formula	space group	method	result
HfMoGe	Pnma	r2SCAN	C44 115 GPa; C55 96.8 GPa; C66 139 GPa
Pt3ZnAl2	P4/mmm	r2SCAN	C11 271 GPa; C12 154 GPa; C13 177 GPa; C33 238 GPa; C44 75.9 GPa; C66 64.8 GPa
Sc3Ni4Ge2Si2	Immm	r2SCAN	C11 261 GPa; C12 90.1 GPa; C13 81.4 GPa; C22 288 GPa; C23 65.2 GPa; C33 281 GPa
PdSi4P4	P1	r2SCAN	C44 57.0 GPa; C55 69.9 GPa; C66 71.1 GPa; C14 -2.7 GPa; C15 15.2 GPa; C16 1.4 GPa
barium silver germanide Ba3Ag4Ge2	C2/m	r2SCAN	C44 12.9 GPa; C55 19.3 GPa; C66 9.4 GPa; C15 -5.2 GPa; C25 -8.3 GPa; C35 -4.7 GPa
Ba2AsF7	C2/c	r2SCAN	C44 13.9 GPa; C55 16.1 GPa; C66 14.9 GPa; C15 -3.3 GPa; C25 -3.4 GPa; C35 -13.5 GPa
CaMn4Al8	I4/mmm	r2SCAN	C11 205 GPa; C12 23.7 GPa; C13 29.1 GPa; C33 164 GPa; C44 63.7 GPa; C66 55.6 GPa
yttrium tantalum chromium carbide YTa2CrC4	Cmcm	r2SCAN	C11 435 GPa; C12 150 GPa; C13 117 GPa; C22 449 GPa; C23 145 GPa; C33 414 GPa
rubidium barium cerium sulfide Rb3BaCe2S6	C2/m	r²SCAN+rVV10	C11 76.2 GPa; C12 25.0 GPa; C13 23.8 GPa; C22 76.0 GPa; C23 23.5 GPa; C33 59.3 GPa
Pt-Cu compound PtCu	P-6m2	r2SCAN	C11 365 GPa; C12 159 GPa; C13 142 GPa; C33 335 GPa; C44 49.8 GPa
bismuth iron palladium oxide Bi2FePd3O8	P-1	r²SCAN+U	C11 147 GPa; C12 69.1 GPa; C13 60.2 GPa; C22 254 GPa; C23 88.0 GPa; C33 202 GPa
NiIn5	Pmma	r2SCAN	C11 96.2 GPa; C12 39.5 GPa; C13 49.0 GPa; C22 87.0 GPa; C23 43.7 GPa; C33 95.7 GPa
Sc-Mn-Ga compound ScMnGa5	P4/mmm	r2SCAN	C11 153 GPa; C12 16.1 GPa; C13 66.2 GPa; C33 135 GPa; C44 55.3 GPa; C66 38.3 GPa
Ca3Y2Sb3O14	C2/m	r2SCAN	C11 205 GPa; C12 96.7 GPa; C13 80.6 GPa; C22 296 GPa; C23 95.9 GPa; C33 300 GPa
La-Y-Mg compound La6YMg5	Cmmm	r2SCAN	C11 69.2 GPa; C12 3.6 GPa; C13 28.6 GPa; C22 68.9 GPa; C23 28.1 GPa; C33 42.4 GPa
samarium cobalt carbide SmCoC2	Cc	r2SCAN	C11 293 GPa; C12 110 GPa; C13 103 GPa; C22 287 GPa; C23 102 GPa; C33 394 GPa
MnRu2Ir5	I4/mmm	r2SCAN	C11 527 GPa; C12 233 GPa; C13 205 GPa; C33 522 GPa; C44 230 GPa; C66 265 GPa
CuTe2Br	P21/c	r²SCAN+rVV10	C11 63.9 GPa; C12 22.6 GPa; C13 12.9 GPa; C22 25.7 GPa; C23 14.6 GPa; C33 30.1 GPa
LuWO4	P2/c	r²SCAN+U	C11 341 GPa; C12 112 GPa; C13 139 GPa; C22 220 GPa; C23 133 GPa; C33 294 GPa
GdCl3·6H2O	P2/c	r²SCAN+rVV10	C11 50.2 GPa; C12 23.0 GPa; C13 22.0 GPa; C22 39.8 GPa; C23 12.5 GPa; C33 44.2 GPa
Ca7Pd2Au2	Imm2	r2SCAN	C11 57.4 GPa; C12 35.4 GPa; C13 34.4 GPa; C22 57.0 GPa; C23 25.8 GPa; C33 59.2 GPa
SrNb3O7N	Cm	r2SCAN	C46 -1.1 GPa
Zr-Pd-Ga compound ZrPd5Ga2	I4/mmm	r2SCAN	C11 227 GPa; C12 133 GPa; C13 163 GPa; C33 204 GPa; C44 89.9 GPa; C66 80.5 GPa
BiAs2S4	P1	r²SCAN+rVV10	C44 14.3 GPa; C55 15.0 GPa; C66 16.0 GPa; C14 0.2 GPa; C15 7.7 GPa; C16 -7.8 GPa